We ran r2SCAN+D3(BJ) on 3R-moly disulfide (at p = 4 GPa) and found that its calculated minimum direct band gap is 1.911 eV.
We ran RS-DDH on SiCl3 (R-3) (at p = 2 GPa) and found that its calculated minimum direct band gap is 7.974 eV.